| crystal | case | method | remark | result |
|---|---|---|---|---|
| an extra Rh atom in amorphous Ir45Ta55 | relaxed from the largest voids, mean over sites | RPBE on r²SCAN geometries | the same calculation in r2SCAN missed its lab check; a learned potential made the glass; single hops understate the barrier to diffusion | single-hop diffusion barrier, easiest hop 1.37 eV |
| interstitially incorporated Al in amorphous W39Si23N38 | inserted into the largest voids, then relaxed, average over sites | RPBE on r²SCAN geometries | the same calculation in r2SCAN missed its lab check; a learned potential made the glass; the glass settled further at some sites; single hops understate the barrier to diffusion | single-hop diffusion barrier, easiest hop 1.18 eV; solution energy at the easiest hop's saddle against bulk Al 0.59 eV |
| an extra W atom in amorphous TaB2 | relaxed from the largest voids, mean over sites | r2SCAN | this method missed its lab check; a learned potential made the glass; the glass settled further at some sites; other atoms move most in some hops; single hops understate the barrier to diffusion | single-hop diffusion barrier, easiest hop 2.93 eV; solution energy at the easiest hop's saddle against bulk W 3.56 eV |
| an extra Si atom in amorphous Ti38B25N37 | relaxed from the largest voids, mean over sites | PBEsol on r²SCAN geometries | the same calculation in r2SCAN missed its lab check; a learned potential made the glass; some hops don't start from their lowest state; single hops understate the barrier to diffusion | single-hop diffusion barrier, easiest hop 1.56 eV; solution energy at the easiest hop's saddle against bulk Si 2.03 eV |
| interstitially incorporated Na in amorphous Ta2N | inserted into the largest voids, then relaxed, average over sites | PBEsol on r²SCAN geometries | the same calculation in r2SCAN missed its lab check; a learned potential made the glass; the glass settled further at some sites; a lower path may be missing; single hops understate the barrier to diffusion | single-hop diffusion barrier, easiest hop 2.43 eV; solution energy at the easiest hop's saddle against bulk Na 4.04 eV |
| an extra Na atom in amorphous TiSi | relaxed from the largest voids, mean over sites | r2SCAN | this method missed its lab check; a learned potential made the glass; single hops understate the barrier to diffusion | single-hop diffusion barrier, easiest hop 1.60 eV; solution energy at the easiest hop's saddle against bulk Na 3.38 eV |
| an extra Pt atom in amorphous TaN | relaxed from the largest voids, mean over sites | r2SCAN | this method missed its lab check; a learned potential made the glass; other atoms move most in some hops; single hops understate the barrier to diffusion | single-hop diffusion barrier, easiest hop 1.96 eV; solution energy at the easiest hop's saddle against bulk Pt 2.54 eV |
| interstitially incorporated La in amorphous Ta2N | inserted into the largest voids, then relaxed, average over sites | r2SCAN | this method missed its lab check; a learned potential made the glass; other atoms move most in some hops; the glass settled further at some sites; single hops understate the barrier to diffusion | single-hop diffusion barrier, easiest hop 2.06 eV; solution energy at the easiest hop's saddle against bulk La 3.22 eV |
| interstitially incorporated P in amorphous Ta2N | inserted into the largest voids, then relaxed, average over sites | RPBE on r²SCAN geometries | the same calculation in r2SCAN missed its lab check; a learned potential made the glass; the glass settled further at some sites; other atoms move most in some hops; single hops understate the barrier to diffusion | single-hop diffusion barrier, easiest hop 1.93 eV; solution energy at the easiest hop's saddle against bulk P 0.22 eV |
| interstitially incorporated Mo in amorphous Cu50Ta50 | inserted into the largest voids, then relaxed, average over sites | r2SCAN | this method missed its lab check; a learned potential made the glass; single hops understate the barrier to diffusion | single-hop diffusion barrier, easiest hop 0.97 eV |
| interstitially incorporated Rh in amorphous Zr41Si11N48 | inserted into the largest voids, then relaxed, average over sites | PBEsol on r²SCAN geometries | the same calculation in r2SCAN missed its lab check; a learned potential made the glass; single hops understate the barrier to diffusion | single-hop diffusion barrier, easiest hop 1.04 eV; solution energy at the easiest hop's saddle against bulk Rh 0.80 eV |
| interstitially incorporated Nb in amorphous TaN | inserted into the largest voids, then relaxed, average over sites | RPBE on r²SCAN geometries | the same calculation in r2SCAN missed its lab check; a learned potential made the glass; other atoms move most in some hops; single hops understate the barrier to diffusion | single-hop diffusion barrier, easiest hop 2.07 eV; solution energy at the easiest hop's saddle against bulk Nb 2.49 eV |